Calculated properties

[HSE03] rhombohedral Al₂PAs(11-20) surface in R3m, film thickness 7.9 Å: ionization potential = 5.90 eV